Calculations on vanadium (V, which isn't a vacancy) on Si's site in 4H-SiC (space group P63mc) (4H polytype, charge 0, spin 1/2, on the quasi-cubic site of Si, about Cs symmetry, nucleus: V with 4 C at 1.95 to 1.99 Å, part of the defect and with the most spin) with DD-PBE0 on HSE06 geometries (remark: not checked against measurements) yield a quadrupole coupling eQVzz/h of ⁵¹V of -7.07 MHz.